Relaxed structures from a DFT study of interstitial H near the interface of HfO2 on Ge(001)

They can include metastable forms and reference structures, such as a clean host or a free molecule. Learned potentials proposed many of the starting structures, and made any amorphous part.

A periodic cell (Ge88H5Hf37O86, charge +1), relaxed in r2SCAN:
216
Lattice="11.3521 0 0 0 11.3521 0 -0.0988 -0.4446 27.7928" pbc="T T T"
Ge 0.384 2.431 0.514
Ge 8.221 5.503 0.536
Ge 5.926 7.915 0.496
Ge 11.157 8.736 0.494
Ge 2.684 0.052 0.613
Ge 5.17 3.209 0.649
Ge 3.36 4.979 0.599
Ge 8.837 11.265 0.703
Ge 9.868 7.003 1.705
Ge 7.119 9.767 1.719
Ge 4.244 1.364 1.933
Ge 1.508 4.101 1.92
Ge 4.24 6.872 1.923
Ge 6.984 4.077 2.038
Ge 1.35 9.892 1.994
Ge 10.126 1.374 2.097
Ge 11.335 5.59 3.17
Ge 5.702 11.208 3.201
Ge 2.824 8.395 3.268
Ge 8.52 8.4 3.257
Ge 2.819 2.678 3.434
Ge 8.53 2.729 3.371
Ge 5.674 5.582 3.451
Ge 0.051 11.242 3.536
Ge 7.104 1.243 4.706
Ge 9.953 4.212 4.721
Ge 1.396 6.965 4.673
Ge 4.274 9.827 4.688
Ge 4.244 4.128 4.801
Ge 7.114 7.037 4.769
Ge 9.899 9.786 4.775
Ge 1.459 1.316 4.904
Ge 5.699 2.691 6.14
Ge 2.809 5.575 6.14
Ge -0.001 8.367 6.138
Ge -0.004 2.777 6.192
Ge 8.534 5.615 6.167
Ge 5.677 8.441 6.164
Ge 2.899 11.219 6.214
Ge 8.499 11.226 6.168
Ge 7.103 4.15 7.544
Ge 4.312 1.312 7.619
Ge 9.914 1.324 7.569
Ge 1.428 4.186 7.604
Ge 4.224 7.005 7.551
Ge 9.946 7.003 7.618
Ge 1.417 9.787 7.561
Ge 7.098 9.842 7.606
Ge 5.651 5.572 8.943
Ge -0.01 -0.127 8.954
Ge 5.718 -0.097 9.038
Ge 2.868 2.759 8.996
Ge 8.529 2.773 8.984
Ge 0.007 5.582 9.02
Ge 2.81 8.389 9.007
Ge 8.533 8.451 9.027
Ge 1.41 1.307 10.327
Ge 7.064 7.002 10.349
Ge 7.154 1.349 10.416
Ge 4.26 4.203 10.448
Ge 9.961 4.163 10.431
Ge 4.245 9.825 10.377
Ge 1.377 7.001 10.465
Ge 9.959 9.862 10.489
Ge 2.82 -0.085 11.735
Ge 0.027 2.672 11.8
Ge 5.737 2.77 11.804
Ge 8.531 5.661 11.764
Ge 5.627 8.378 11.779
Ge 8.594 0.013 11.897
Ge 2.755 5.565 11.885
Ge 0.007 8.424 11.946
Ge 4.232 1.366 13.109
Ge 7.055 9.904 13.089
Ge 7.269 4.121 13.18
Ge 1.33 4.117 13.285
Ge 4.164 7.002 13.267
Ge 1.477 9.898 13.264
Ge 10.058 1.351 13.425
Ge 9.896 6.995 13.363
Ge 5.875 5.691 14.335
Ge 5.493 -0.184 14.438
Ge 10.841 5.09 14.54
Ge 2.681 2.512 14.588
Ge 9.127 3.306 14.605
Ge 8.196 8.375 14.578
Ge 3.136 8.772 14.662
Ge 0.317 0.044 14.811
O 6.735 7.272 14.758
O 1.742 1.11 15.294
O 4.334 10.039 15.265
H 6.26 0.504 15.57
H 11.256 5.336 15.984
O 5.758 5.28 16.062
O 3.363 2.905 16.158
O 10.932 10.641 16.186
O 2.489 8.564 16.276
O 8.001 8.829 16.302
O 8.704 3.044 16.356
O 2.896 5.723 16.351
O 8.354 5.962 16.701
Hf 6.514 7.202 16.906
H 0.286 2.784 17.052
O 11.228 7.975 17.102
O 7.905 0.52 17.246
O 0.109 1.841 17.189
O 4.251 0.621 17.345
O 4.889 8.153 17.262
Hf 1.731 6.959 17.449
O 5.651 3.096 17.48
Hf 7.368 4.28 17.468
Hf 3.86 4.481 17.545
Hf 2.388 1.434 17.616
Hf 3.918 9.884 17.597
O 1.952 10.83 17.602
O 0.151 5.669 17.867
Hf 6.125 1.195 17.985
Hf 9.504 1.728 17.965
Hf 0.184 9.82 18.019
O 2.033 3.434 18.143
Hf 8.122 9.969 18.138
Hf 9.735 6.906 18.173
O 6.055 10.351 18.246
O 5.813 5.691 18.402
O 9.876 -0.124 18.624
O 7.642 7.737 18.557
O 7.86 2.617 18.869
O 2.748 5.796 18.877
O 1.788 8.475 18.879
O 9.805 8.897 18.936
O 10.339 3.372 19.008
O 8.28 5.175 19.019
Hf 0.709 4.365 19.339
O 3.92 9.978 19.6
O 2.619 1.223 19.685
O 4.139 3.818 19.805
O 5.603 1.022 19.882
Hf 6.791 6.442 19.987
O 10.22 6.438 20.029
O 7.791 10.393 20.11
O 0.482 10.508 20.071
Hf 8.929 3.846 20.497
O 6.016 8.205 20.539
Hf 5.754 10.289 20.603
Hf 4.217 2.121 20.803
O 1.161 2.975 20.816
Hf 3.333 5.488 20.822
Hf 2.398 9.143 20.751
O 10.188 1.366 20.901
Hf 9.713 10.391 20.876
O 1.21 5.551 20.986
Hf 0.977 0.956 21.179
O 3.34 7.417 21.28
O 7.762 5.305 21.358
O 5.304 5.792 21.468
O 10.407 4.372 21.733
Hf 10.863 6.744 21.867
O 9.493 8.579 21.874
O 0.865 8.283 22.013
O 4.204 9.577 22.02
O 8.028 2.933 22.116
O 2.011 10.745 22.095
O 5.434 0.327 22.305
O 3.021 1.669 22.36
Hf 5.142 7.78 22.408
O 8.388 0.03 22.48
O 5.198 3.066 22.459
O 2.915 4.394 22.489
O 10.909 10.972 22.502
Hf 0.865 3.997 22.602
Hf 9.496 1.637 22.821
Hf 6.646 4.435 22.813
O 6.727 9.229 22.782
O 0.355 1.963 23.117
Hf 3.66 -0.155 23.345
O 9.477 6.445 23.337
O 6.754 6.721 23.329
O 0.625 5.816 23.547
Hf 0.665 9.653 23.514
Hf 8.38 8.213 23.628
Hf 6.78 -0.241 23.815
Hf 3.696 3.214 23.906
O 2.568 9.67 24.233
O 4.589 7.459 24.33
O 9.705 3.415 24.433
O 10.39 8.877 24.494
O 1.677 3.643 24.606
O 4.918 4.67 24.577
O 7.311 1.545 24.71
O 7.41 4.623 24.675
O 5.017 10.494 24.723
O 9.887 0.951 24.779
O 2.924 1.366 24.811
O 8.091 9.909 24.903
Hf 9.346 5.402 25.035
Hf 0.891 1.613 25.103
O 0.515 -0.395 25.214
Hf 6.116 6.293 25.247
Hf 1.395 5.692 25.453
O 8.099 7.037 25.457
Hf 3.671 8.786 25.636
Hf 9.87 10.46 25.648
Hf 8.738 2.313 25.828
O 2.173 7.468 25.788
O 10.969 5.703 26.196
O 11.027 2.337 26.678
O 5.278 7.772 26.651
O 2.68 4.814 26.789
O 8.671 4.106 26.947
O 8.667 0.464 27.017
H 5.547 2.374 27.031
H 0.406 7.943 26.986
O 3.348 9.936 27.245
O 1.529 0.86 27.607
O 6.742 6.015 27.606
O 9.94 9.655 27.637

A periodic cell (Ge88H5Hf37O86, charge +1), relaxed in r2SCAN:
216
Lattice="11.3521 0 0 0 11.3521 0 -0.0988 -0.4446 27.7928" pbc="T T T"
Ge 0.373 2.433 0.522
Ge 8.221 5.505 0.53
Ge 5.928 7.917 0.501
Ge 11.149 8.734 0.5
Ge 2.671 0.06 0.605
Ge 5.165 3.207 0.648
Ge 3.36 4.976 0.603
Ge 8.83 11.266 0.694
Ge 9.859 7.004 1.708
Ge 7.115 9.77 1.72
Ge 4.232 1.365 1.931
Ge 1.502 4.104 1.918
Ge 4.236 6.871 1.921
Ge 6.978 4.079 2.03
Ge 1.344 9.895 1.99
Ge 10.114 1.37 2.096
Ge 11.323 5.588 3.167
Ge 5.689 11.206 3.198
Ge 2.816 8.395 3.265
Ge 8.51 8.4 3.26
Ge 2.807 2.677 3.434
Ge 8.518 2.728 3.368
Ge 5.667 5.579 3.45
Ge 0.04 11.239 3.534
Ge 7.091 1.242 4.702
Ge 9.941 4.21 4.717
Ge 1.384 6.962 4.667
Ge 4.263 9.825 4.685
Ge 4.233 4.128 4.8
Ge 7.103 7.036 4.769
Ge 9.89 9.784 4.776
Ge 1.443 1.315 4.902
Ge 5.687 2.689 6.139
Ge 2.794 5.572 6.138
Ge -0.014 8.359 6.137
Ge -0.022 2.774 6.192
Ge 8.523 5.611 6.163
Ge 5.662 8.438 6.163
Ge 2.883 11.216 6.208
Ge 8.486 11.225 6.165
Ge 7.091 4.148 7.542
Ge 4.207 7.002 7.549
Ge 4.292 1.309 7.612
Ge 9.894 1.323 7.572
Ge 1.413 4.18 7.601
Ge 9.933 6.995 7.618
Ge 1.404 9.782 7.555
Ge 7.088 9.838 7.602
Ge -0.025 -0.135 8.945
Ge 5.635 5.567 8.938
Ge 5.702 -0.098 9.026
Ge 2.851 2.754 8.995
Ge 8.509 2.772 8.991
Ge -0.009 5.569 9.02
Ge 2.793 8.386 9.004
Ge 8.517 8.441 9.024
Ge 1.386 1.302 10.321
Ge 7.049 6.99 10.35
Ge 7.112 1.356 10.415
Ge 4.245 4.201 10.446
Ge 9.947 4.154 10.442
Ge 4.237 9.822 10.367
Ge 1.362 6.994 10.456
Ge 9.939 9.86 10.481
Ge 2.82 -0.075 11.717
Ge 0.013 2.661 11.81
Ge 5.705 2.775 11.827
Ge 8.515 5.653 11.772
Ge 5.62 8.379 11.774
Ge 8.558 0.015 11.871
Ge 2.735 5.553 11.876
Ge -0.033 8.394 11.932
Ge 4.187 1.372 13.144
Ge 7.051 9.899 13.092
Ge 7.283 4.094 13.2
Ge 1.502 9.846 13.204
Ge 1.267 4.163 13.279
Ge 4.171 6.98 13.252
Ge 9.998 1.342 13.409
Ge 9.92 6.927 13.377
Ge 5.896 5.69 14.332
Ge 5.486 -0.18 14.435
Ge 2.596 2.543 14.594
Ge 9.211 3.379 14.615
Ge 8.216 8.361 14.565
Ge 3.16 8.764 14.639
Ge 0.257 -0.052 14.689
Ge 10.95 5.176 14.764
O 6.726 7.292 14.764
O 1.517 1.201 15.251
O 4.328 10.043 15.277
H 6.244 0.51 15.576
O 5.776 5.306 16.071
O 10.937 10.597 16.14
O 3.251 2.896 16.202
O 2.486 8.574 16.255
O 8.012 8.828 16.306
H 0.324 1.719 16.378
O 8.726 3.07 16.375
O 2.925 5.738 16.381
O 8.343 5.987 16.708
H 0.067 5.109 16.801
Hf 6.495 7.222 16.901
O 7.898 0.565 17.249
O 11.263 7.938 17.178
O 0.16 1.797 17.334
O 4.861 8.151 17.298
O 4.23 0.648 17.368
Hf 1.804 7.02 17.448
O 5.64 3.121 17.469
Hf 7.375 4.308 17.472
Hf 3.839 4.47 17.582
Hf 3.904 9.909 17.602
O 1.955 10.854 17.599
Hf 2.367 1.483 17.713
O 0.168 5.533 17.694
Hf 6.103 1.215 17.971
Hf 9.507 1.772 17.957
Hf 0.187 9.86 18.004
Hf 8.113 10.008 18.11
Hf 9.678 6.958 18.169
O 6.054 10.368 18.218
O 2.075 3.48 18.275
O 5.822 5.691 18.419
O 9.858 -0.113 18.606
O 7.648 7.746 18.565
O 7.854 2.662 18.884
O 2.733 5.841 18.912
O 1.857 8.53 18.862
O 9.795 8.916 18.934
O 10.335 3.367 19.039
O 8.332 5.225 19.032
Hf 0.672 4.381 19.426
O 3.939 10.014 19.612
O 2.635 1.232 19.738
O 5.626 1.033 19.88
O 4.184 3.824 19.858
O 10.513 6.398 19.876
Hf 6.783 6.45 19.995
O 7.79 10.397 20.095
O 0.474 10.532 20.056
Hf 8.91 3.825 20.5
O 6.012 8.211 20.536
Hf 5.766 10.301 20.604
O 1.141 2.975 20.832
Hf 3.354 5.483 20.846
Hf 2.433 9.151 20.759
Hf 9.711 10.388 20.85
O 10.175 1.37 20.915
Hf 4.262 2.12 20.852
O 1.262 5.536 21.059
Hf 0.964 0.953 21.2
O 3.359 7.423 21.287
O 7.772 5.311 21.355
O 5.317 5.8 21.496
O 10.433 4.424 21.67
Hf 10.888 6.733 21.837
O 9.5 8.537 21.814
O 0.88 8.273 22.006
O 4.215 9.588 22.027
O 8.04 2.941 22.137
O 2.016 10.749 22.098
O 5.435 0.346 22.298
O 3.037 1.681 22.391
Hf 5.155 7.792 22.419
O 8.394 0.005 22.465
O 5.217 3.07 22.502
O 2.922 4.39 22.527
O 10.91 10.953 22.491
Hf 0.869 3.994 22.633
Hf 9.482 1.613 22.839
Hf 6.657 4.453 22.831
O 6.738 9.239 22.767
O 0.358 1.952 23.122
O 9.486 6.444 23.305
O 6.771 6.735 23.333
Hf 3.664 -0.146 23.359
Hf 0.677 9.645 23.51
O 0.596 5.811 23.566
Hf 8.397 8.211 23.606
Hf 6.79 -0.242 23.812
Hf 3.704 3.219 23.943
O 2.584 9.662 24.224
O 4.606 7.466 24.336
O 9.739 3.424 24.425
O 10.388 8.871 24.467
O 1.67 3.635 24.624
O 4.94 4.682 24.596
O 7.389 1.544 24.66
O 7.436 4.639 24.677
O 5.032 10.512 24.724
O 9.93 0.946 24.788
O 2.926 1.36 24.833
O 8.099 9.907 24.891
Hf 9.373 5.415 25.019
Hf 0.889 1.594 25.122
O 0.528 10.93 25.215
Hf 6.137 6.308 25.262
O 8.129 7.05 25.442
Hf 1.398 5.688 25.469
Hf 3.669 8.781 25.644
Hf 9.875 10.447 25.646
Hf 8.782 2.323 25.834
O 2.177 7.465 25.786
O 10.974 5.705 26.212
O 11.011 2.34 26.682
O 5.285 7.786 26.654
O 2.689 4.81 26.786
O 8.68 4.107 26.942
O 8.668 0.461 27.001
H 5.533 2.377 27.024
H 0.393 7.94 26.989
O 3.336 9.947 27.232
O 1.512 0.867 27.588
O 6.748 6.024 27.585
O 9.934 9.652 27.629

A periodic cell (Ge88H5Hf37O86, charge -1), relaxed in r2SCAN:
216
Lattice="11.3521 0 0 0 11.3521 0 -0.0988 -0.4446 27.7928" pbc="T T T"
Ge 11.033 8.81 0.434
Ge 0.39 2.46 0.459
Ge 5.842 7.946 0.517
Ge 2.671 0.044 0.613
Ge 3.307 4.997 0.643
Ge 8.128 5.51 0.557
Ge 8.716 0.018 0.672
Ge 5.112 3.228 0.674
Ge 9.789 7.04 1.677
Ge 7.054 9.805 1.711
Ge 1.458 4.102 1.94
Ge 4.175 6.891 1.949
Ge 4.192 1.375 1.953
Ge 10.076 1.431 2.042
Ge 1.279 9.895 1.951
Ge 6.912 4.09 2.074
Ge 11.263 5.608 3.15
Ge 8.451 8.427 3.247
Ge 5.641 11.218 3.217
Ge 2.739 8.406 3.269
Ge 8.481 2.745 3.374
Ge 2.761 2.684 3.452
Ge 5.605 5.601 3.478
Ge 11.324 11.262 3.487
Ge 7.051 1.252 4.71
Ge 9.888 4.236 4.72
Ge 1.322 6.967 4.67
Ge 4.196 9.839 4.686
Ge 4.181 4.132 4.822
Ge 7.053 7.063 4.77
Ge 9.836 9.805 4.765
Ge 1.375 1.318 4.886
Ge 2.729 5.571 6.146
Ge 11.284 8.377 6.133
Ge 5.644 2.696 6.155
Ge 11.271 2.781 6.187
Ge 8.467 5.634 6.165
Ge 5.603 8.451 6.163
Ge 2.817 11.234 6.202
Ge 8.429 11.229 6.179
Ge 4.152 7.003 7.538
Ge 4.224 1.319 7.616
Ge 9.842 1.331 7.576
Ge 1.348 4.178 7.616
Ge 7.05 4.164 7.551
Ge 9.882 7.009 7.621
Ge 1.343 9.808 7.554
Ge 7.008 9.854 7.622
Ge 5.568 5.564 8.938
Ge 11.276 -0.112 8.965
Ge 2.785 2.751 9.016
Ge 8.459 2.773 9.003
Ge 11.274 5.563 9.04
Ge 2.751 8.41 8.975
Ge 8.474 8.461 9.02
Ge 5.599 -0.096 9.055
Ge 7.016 6.981 10.311
Ge 1.378 1.26 10.376
Ge 7.02 1.383 10.407
Ge 1.315 7.032 10.414
Ge 4.125 9.822 10.416
Ge 9.918 4.11 10.488
Ge 4.211 4.169 10.46
Ge 9.891 9.875 10.491
Ge 8.419 5.603 11.744
Ge 5.613 8.406 11.721
Ge 8.486 0.062 11.835
Ge 2.723 5.62 11.814
Ge 2.761 -0.076 11.87
Ge -0.005 2.583 11.894
Ge 5.553 2.672 11.899
Ge -0.026 8.437 11.93
Ge 6.929 9.994 13.057
Ge 7.134 4.091 13.184
Ge 1.234 4.259 13.22
Ge 9.75 7.041 13.241
Ge 4.15 7.061 13.177
Ge 3.831 1.597 13.35
Ge 1.224 9.995 13.426
Ge 9.942 1.248 13.492
Ge 5.849 5.776 14.333
Ge 5.336 -0.035 14.364
Ge 10.669 5.161 14.438
Ge 8.298 8.607 14.497
Ge 3.067 8.813 14.537
Ge 9.049 3.28 14.581
O 6.822 7.287 14.733
Ge 10.434 10.463 14.854
Ge 2.483 3.693 15.242
O 4.34 10.004 15.203
H 1.145 1.656 15.259
H 6.244 0.507 15.52
O 4.078 3.256 15.76
H 11.161 5.416 15.852
O 1.523 2.187 15.974
O 5.727 5.397 16.085
O 2.605 5.264 16.18
O 2.73 8.271 16.167
O 8.766 3.035 16.333
O 8.053 8.834 16.279
O 10.638 10.736 16.62
O 8.492 5.931 16.717
Hf 6.705 7.178 16.842
O 0.096 7.88 16.984
O 4.306 0.601 17.325
O 5.006 7.978 17.327
O 2.112 10.596 17.336
Hf 1.868 6.852 17.375
Hf 4.114 9.745 17.433
O 5.932 3.028 17.52
Hf 4.307 4.37 17.529
O 8.17 0.546 17.555
Hf 7.651 4.197 17.561
Hf 6.211 1.049 17.89
Hf 2.423 1.196 17.866
O 6.152 10.287 17.933
O 2.532 3.249 18.023
O 0.34 5.631 17.975
Hf 0.376 9.659 18.036
Hf 8.286 9.897 18.123
Hf 9.914 6.791 18.186
O 6.037 5.557 18.433
Hf 9.757 1.584 18.59
O 7.731 7.744 18.557
O 0.505 1.251 18.663
O 3.091 5.711 18.696
O 9.938 8.77 18.731
O 10.555 3.53 18.925
O 1.913 8.242 18.87
O 8.52 5.283 19.035
O 8.127 2.767 19.064
Hf 1.079 4.13 19.138
O 9.789 -0.287 19.315
O 3.972 9.864 19.489
O 5.755 0.915 19.807
O 4.388 3.722 19.825
O 2.903 1.084 19.855
O 0.905 10.289 19.916
Hf 6.932 6.483 19.959
O 10.336 6.493 20.125
O 7.601 10.115 20.069
Hf 9.221 4.024 20.511
O 5.969 8.152 20.538
Hf 5.649 10.226 20.58
Hf 3.513 5.44 20.72
Hf 2.437 9.087 20.71
Hf 0.892 0.85 20.759
O 10.113 1.829 20.767
O 1.284 2.863 20.782
O 1.432 5.363 20.773
Hf 4.484 2.065 20.9
Hf 9.272 10.283 21.148
O 3.382 7.327 21.318
O 7.972 5.473 21.377
O 5.46 5.774 21.468
O 10.594 4.479 21.914
Hf 10.922 6.71 21.975
O 9.41 8.465 21.978
O 4.152 9.542 22.022
O 8.17 3.092 22.114
O 0.855 8.354 22.057
O 1.974 10.868 22.06
O 10.842 -0.188 22.21
O 5.416 0.298 22.236
O 8.272 0.175 22.386
O 3.156 4.39 22.442
Hf 5.164 7.728 22.407
O 3.254 1.756 22.479
O 5.423 3.126 22.518
Hf 1.118 3.978 22.507
Hf 9.612 1.813 22.79
Hf 6.819 4.532 22.756
O 6.753 9.193 22.801
O 0.321 2.104 23.249
Hf 3.612 -0.117 23.312
O 0.902 5.855 23.43
O 6.764 6.676 23.432
Hf 0.605 9.861 23.404
O 9.587 6.435 23.522
Hf 6.735 -0.245 23.83
Hf 8.351 8.141 23.78
Hf 3.881 3.206 23.944
O 4.578 7.479 24.336
O 2.419 9.813 24.297
O 10.327 9.071 24.433
O 9.531 3.356 24.458
O 9.246 0.926 24.634
O 1.873 3.694 24.553
O 4.97 10.428 24.647
O 7.343 4.509 24.743
O 6.679 1.584 24.794
O 4.825 4.726 24.835
O 3.059 1.384 24.897
O 0.276 -0.101 25.032
O 7.967 9.868 24.967
Hf 1.09 1.771 25.14
Hf 9.331 5.324 25.161
Hf 6.028 6.269 25.337
Hf 1.499 5.726 25.392
O 8.093 6.96 25.562
Hf 3.647 8.847 25.593
Hf 9.741 10.613 25.615
Hf 8.223 2.391 25.676
O 2.186 7.513 25.799
O 11.048 5.664 26.097
O 11.187 2.448 26.611
O 5.216 7.803 26.662
O 2.604 4.845 26.85
H 0.21 7.994 26.894
O 8.493 0.598 27
O 8.599 4.086 26.983
H 5.506 2.401 27.055
O 3.376 9.958 27.242
O 1.518 0.832 27.58
O 6.626 6.008 27.626
O 9.844 9.78 27.596

A periodic cell (Ge88H5Hf37O86, charge -1), relaxed in r2SCAN:
216
Lattice="11.3521 0 0 0 11.3521 0 -0.0988 -0.4446 27.7928" pbc="T T T"
Ge 11.079 8.852 0.403
Ge 0.412 2.497 0.48
Ge 8.196 5.542 0.515
Ge 5.89 7.973 0.489
Ge 2.716 0.073 0.587
Ge 8.747 0.041 0.652
Ge 5.159 3.269 0.66
Ge 3.347 5.04 0.676
Ge 9.851 7.069 1.647
Ge 7.097 9.829 1.701
Ge 4.244 1.405 1.929
Ge 1.32 9.937 1.935
Ge 10.111 1.444 2.039
Ge 1.503 4.125 1.958
Ge 6.973 4.135 2.044
Ge 4.241 6.93 1.957
Ge 11.313 5.649 3.142
Ge 8.508 8.451 3.225
Ge 5.691 11.25 3.202
Ge 2.79 8.451 3.252
Ge 2.818 2.703 3.447
Ge 8.529 2.784 3.355
Ge 0.026 -0.056 3.484
Ge 5.673 5.631 3.47
Ge 7.103 1.292 4.691
Ge 9.939 4.272 4.705
Ge 1.375 7.01 4.656
Ge 9.889 9.835 4.746
Ge 4.248 9.875 4.677
Ge 4.239 4.166 4.805
Ge 7.115 7.092 4.764
Ge 1.437 1.346 4.89
Ge 5.695 2.728 6.141
Ge 2.79 5.618 6.125
Ge -0.016 8.417 6.123
Ge 5.658 8.483 6.149
Ge 2.878 -0.094 6.21
Ge 8.492 -0.08 6.154
Ge -0.017 2.829 6.172
Ge 8.525 5.663 6.164
Ge 7.095 4.193 7.539
Ge 4.201 7.045 7.536
Ge 4.294 1.349 7.616
Ge 9.908 1.374 7.552
Ge 1.414 4.232 7.597
Ge 9.938 7.051 7.612
Ge 1.398 9.831 7.559
Ge 7.076 9.892 7.587
Ge -0.013 -0.064 8.95
Ge 5.615 5.598 8.925
Ge 5.694 -0.072 9.04
Ge 2.847 2.797 8.992
Ge 8.518 2.805 8.975
Ge 0 5.631 9.025
Ge 2.799 8.438 9.001
Ge 8.524 8.507 9.005
Ge 7.041 7.046 10.289
Ge 1.434 1.319 10.354
Ge 7.136 1.383 10.4
Ge 4.273 4.19 10.449
Ge 9.963 4.184 10.423
Ge 4.201 9.872 10.403
Ge 1.377 7.058 10.474
Ge 9.958 9.919 10.473
Ge 8.489 5.699 11.685
Ge 5.623 8.416 11.745
Ge 2.898 0.042 11.829
Ge 0.027 2.678 11.812
Ge 5.648 2.671 11.836
Ge 8.566 0.043 11.88
Ge 2.768 5.587 11.852
Ge 0.016 8.525 11.951
Ge 7.236 4.113 13.05
Ge 6.941 10.025 13.078
Ge 1.276 4.213 13.246
Ge 4.179 7.017 13.22
Ge 9.796 7.119 13.239
Ge 1.465 10.03 13.33
Ge 10.013 1.386 13.431
Ge 3.943 1.697 13.367
Ge 5.866 5.64 14.271
Ge 5.353 -0.02 14.412
Ge 10.723 5.238 14.4
Ge 9.074 3.375 14.543
Ge 8.101 8.447 14.494
Ge 3.141 8.779 14.598
O 6.756 7.217 14.684
Ge 0.21 0.118 14.96
O 4.362 10.012 15.229
Ge 1.861 3.18 15.388
H 6.277 0.477 15.564
O 1.354 1.357 15.665
H 11.178 5.616 15.791
O 5.844 5.187 15.991
O 3.383 2.795 16.202
O 8.638 3.036 16.234
O 2.603 8.383 16.206
O 7.968 8.794 16.242
H 0.745 3.731 16.282
O 2.901 5.467 16.359
O 10.838 10.727 16.362
O 8.449 5.912 16.674
Hf 6.582 7.088 16.825
O 0.018 7.863 17.012
O 4.943 8.004 17.206
O 4.316 0.502 17.349
Hf 7.462 4.153 17.448
Hf 1.82 6.856 17.413
O 8.095 0.458 17.491
O 5.737 2.985 17.48
Hf 4.018 9.759 17.524
O 2.075 10.59 17.522
Hf 3.978 4.328 17.617
Hf 2.423 1.253 17.704
Hf 6.209 1.063 17.932
O 0.256 5.593 17.916
Hf 0.237 9.663 18.044
Hf 8.168 9.777 18.145
Hf 9.826 6.664 18.165
O 6.099 10.241 18.185
O 2.225 3.267 18.263
O 5.828 5.568 18.356
Hf 9.728 1.497 18.528
O 7.581 7.677 18.517
O 0.489 1.146 18.601
O 9.843 8.567 18.797
O 8.013 2.675 18.941
O 2.818 5.66 18.904
O 1.842 8.269 18.901
O 9.845 10.848 18.888
O 10.447 3.427 18.971
O 8.315 5.213 18.957
Hf 0.874 4.252 19.326
O 3.936 9.833 19.55
O 5.752 0.939 19.837
O 2.888 1.072 19.783
O 4.282 3.735 19.886
Hf 6.77 6.406 19.913
O 7.73 10.139 20.13
O 0.595 10.17 20.064
O 10.239 6.091 20.166
Hf 9.047 3.984 20.455
O 5.951 8.13 20.507
Hf 5.721 10.209 20.542
O 10.034 1.359 20.613
Hf 1.004 0.823 20.652
Hf 2.408 9.065 20.739
Hf 4.437 2.045 20.897
O 1.23 2.839 20.856
Hf 3.403 5.407 20.861
O 1.246 5.422 21.029
Hf 9.548 10.381 20.978
O 7.842 5.411 21.323
O 3.339 7.328 21.348
O 5.364 5.758 21.48
O 10.445 3.905 21.911
Hf 10.97 6.72 21.93
O 9.535 8.553 21.901
O 8.051 2.99 22.048
O 4.18 9.53 22.024
O 2.016 10.809 21.992
O 0.891 8.292 22.142
O 5.433 0.302 22.204
O 10.905 -0.144 22.363
O 8.362 0.121 22.362
Hf 5.167 7.74 22.399
O 3.222 1.726 22.484
O 5.343 3.126 22.509
O 3.038 4.37 22.55
Hf 1.01 3.869 22.642
Hf 9.673 1.828 22.738
O 6.755 9.19 22.733
Hf 6.774 4.479 22.761
Hf 3.65 -0.145 23.284
O 0.345 2.039 23.416
O 9.531 6.418 23.354
O 6.768 6.672 23.38
Hf 0.603 9.859 23.446
O 0.63 5.703 23.531
Hf 8.383 8.185 23.649
Hf 6.804 -0.208 23.729
Hf 3.864 3.183 23.985
O 4.598 7.471 24.327
O 2.437 9.858 24.303
O 9.547 3.394 24.419
O 10.326 9.048 24.434
O 9.28 0.968 24.609
O 5.005 10.407 24.612
O 6.71 1.607 24.736
O 1.875 3.675 24.681
O 7.38 4.52 24.727
O 4.876 4.71 24.809
O 3.118 1.377 24.926
O 7.97 9.873 24.896
O 0.293 -0.159 25.137
Hf 9.376 5.367 25.067
Hf 1.144 1.702 25.252
Hf 6.076 6.288 25.294
Hf 1.452 5.719 25.444
O 8.13 6.984 25.468
Hf 8.245 2.436 25.623
Hf 3.681 8.863 25.555
Hf 9.714 10.625 25.584
O 2.182 7.519 25.681
O 11.002 5.731 26.167
O 11.184 2.471 26.645
O 5.237 7.809 26.645
O 8.632 4.115 26.945
O 2.599 4.96 26.921
H 0.294 8.063 26.874
O 8.499 0.601 26.979
H 5.538 2.444 27.037
O 3.387 9.952 27.228
O 1.577 0.898 27.573
O 6.699 6.057 27.605
O 9.857 9.79 27.579
